Computed values

Formula, System, Functional, Shortest bond from adsorbate N to surface Ga [Å]
pyridine adsorbed on bare GaP(110), "coverage 0.80 per nm², intact", r²SCAN+rVV10, 2.08